Calculated properties

When a complex of magnesium at the scandium position and an oxygen vacancy in cubic Sc2O3 is calculated with DFT (r2SCAN), the E_bind for Mg_Sc^{-} + V_O^{2+} → (Mg_Sc-V_O)^{+} (> 0 is attractive) is 0.95 eV, the E_bind for Mg_Sc^{-} + V_O^{+} → (Mg_Sc-V_O)^{0} (> 0 is attractive) is 0.48 eV and the E_bind for Mg_Sc^{-} + V_O^{0} → (Mg_Sc-V_O)^{-} (> 0 is attractive) is 0.06 eV.

We ran r2SCAN+rVV10 with HSE06 band edges on an interstitial hydrogen atom in CsPrS2 in R-3m (under the most favorable growth conditions for the defect) and found that its E_form at the VBM (q = +1) is -0.20 eV and its E_form at the VBM (q = -1) is 3.98 eV.

When a (110)-oriented Ba9In4 surface in I4/m (terminated by half a layer of Ba over Ba and In) is calculated with DFT (r2SCAN), the out-of-plane displacement of outer barium atoms (positive away from the slab centre) is -0.15 Å.

We ran r2SCAN+rVV10 with HSE06 band edges on a sulfur-on-cadmium antisite in CdS in P63mc (2b site (1/3, 2/3, 0.17)) and found that its no. of unpaired electrons for defect charge +2 is 0.00, its no. of unpaired electrons for defect charge +1 is 1, its no. of unpaired electrons for defect charge 0 is 0.00, its no. of unpaired electrons for defect charge -1 is 1 and its no. of unpaired electrons for defect charge -2 is 0.00.

We ran r2SCAN+rVV10 with HSE06 band edges on Tm on Bi's site in rhombohedral Bi2Se3 in R-3m (in the growth that favours it most) and found that its formation energy (E_F = E_g/2) is 0.10 eV.

We ran r2SCAN+U on a disordered solid solution of Mg0.125Ni0.875MoO4 in P2/c and found that its ΔE_f is -1.82 eV/atom.

We ran r2SCAN with HSE06 band edges on oxygen at the sulfur position in FeAsS in P21/c (under the most favorable growth conditions for the defect) and found that its E_form at the VBM (q = +2) is 1.11 eV, its E_form at the VBM (q = +1) is 1.55 eV, its E_form at the VBM (q = 0) is 2.05 eV, its E_form at the VBM (q = -1) is 2.99 eV and its E_form at the VBM (q = -2) is 4.52 eV.

We ran DFT (r2SCAN) on a (110)-oriented Ta5Si surface in Cmmm (terminated by Si over Ta and, on the other side, terminated by Ta over Ta and Ta) and found that its average surface energy is 2.57 J/m2 and its average of the principal surface stresses (mean of both faces, tension positive) is 3.3 N/m.